compound; symmetry; method; result
lanthanum nickel iron oxide (La₄NiFe₃O₁₂); P-1; r2SCAN+U; "first-neighbor distance r(Fe–O) 1.95 Å; first-neighbor distance r(Ni–O) 2.00 Å; first-neighbor distance r(La–O) 2.40 Å"
Bi₂CmO₄At; P4/mmm; DFT-r2SCAN; "first-neighbor distance r(Bi–O) 2.26 Å; closest curium–oxygen separation 2.46 Å; first-neighbor distance r(Bi–At) 3.73 Å"
SrSnOSe; Pnma; r2SCAN+rVV10; "first-neighbor distance r(Sn–O) 2.02 Å; first-neighbor distance r(Sr–O) 2.45 Å; first-neighbor distance r(Sn–Se) 2.76 Å"
indium zirconium bromide (In₂ZrBr₆); P2₁/c; r2SCAN+rVV10; "first-neighbor distance r(Zr–Br) 2.63 Å; first-neighbor distance r(In–Br) 3.25 Å"
ZnMnO3; Pnma; r2SCAN+U; "first-neighbor distance r(Mn–O) 1.87 Å; first-neighbor distance r(Zn–O) 1.88 Å"
Ba2V3F10; C2/m; r2SCAN+U; "first-neighbor distance r(V–F) 2.04 Å; first-neighbor distance r(Ba–F) 2.61 Å"
calcium mercury arsenide (Ca₂HgAs₂); Cmc2₁; r2SCAN+rVV10; "first-neighbor distance r(Hg–As) 2.66 Å; first-neighbor distance r(Ca–As) 2.92 Å"
barium aluminum selenide (Ba₃Al₂Se₆); C2/c; r2SCAN+rVV10; "first-neighbor distance r(Al–Se) 2.35 Å; first-neighbor distance r(Ba–Se) 3.22 Å"
lead mercury tin bromide (Pb₂HgSnBr₈); P2/m; r2SCAN+rVV10; "first-neighbor distance r(Hg–Br) 2.81 Å; first-neighbor distance r(Sn–Br) 2.95 Å; first-neighbor distance r(Pb–Br) 3.00 Å"
Nb-Au-Ga compound NbAuGa₂; P4/mmm; DFT-r2SCAN; "first-neighbor distance r(Au–Ga) 2.80 Å; first-neighbor distance r(Nb–Ga) 2.80 Å"
GdErH₂Br₄; P-6m2; r2SCAN+rVV10; "first-neighbor distance r(Er–H) 2.20 Å; first-neighbor distance r(Gd–H) 2.20 Å; first-neighbor distance r(Er–Br) 2.89 Å; first-neighbor distance r(Gd–Br) 2.93 Å"
Pt-Zn-Ga-Al compound Pt₂Zn₄GaAl; P-6m2; DFT-r2SCAN; "first-neighbor distance r(Pt–Al) 2.44 Å; first-neighbor distance r(Pt–Ga) 2.44 Å; first-neighbor distance r(Pt–Zn) 2.60 Å"
La-Pd-Zn-Ga compound LaPdZn₂Ga; Imm2; DFT-r2SCAN; "first-neighbor distance r(Zn–Ga) 2.47 Å; first-neighbor distance r(Pd–Ga) 2.52 Å; first-neighbor distance r(Zn–Zn) 2.54 Å; first-neighbor distance r(La–Pd) 3.24 Å"
scandium chromium sulfide (Sc₆CrS₈); I4/mmm; DFT-r2SCAN; "first-neighbor distance r(Cr–S) 2.48 Å; first-neighbor distance r(Sc–S) 2.58 Å"
Sr-Mn-Pt-Ga compound Sr₂MnPt₃Ga₄; P-4m2; DFT-r2SCAN; "first-neighbor distance r(Pt–Ga) 2.55 Å; first-neighbor distance r(Mn–Ga) 2.59 Å; first-neighbor distance r(Sr–Ga) 3.30 Å"
Ba-Pt-Ag-In compound BaPtAg₂In₄; R-3m; DFT-r2SCAN; "first-neighbor distance r(Ag–In) 2.77 Å; first-neighbor distance r(Pt–In) 2.87 Å; first-neighbor distance r(Ba–In) 3.57 Å"